compound & case & theory & remark & reaction energy from the separated reactants to the adsorbed products [eV] \\
\hline
alpha-cristobalite SiO$_2$(101) with 4.9 surface NH$_2$ sites/nm² & reaction N-H* + Ru(tmm)(CO)3 → N-Ru(CO)3(tmm·H)* (Ru(tmm)(CO)3 = tricarbonyl(trimethylenemethane)ruthenium), in-plane cell area 1.63 nm² & HSE06-D3(BJ)//r2SCAN+rVV10 & not checked against measurements; the slab has a lower form; the surface is metastable, as it has a lower form & -0.20 \\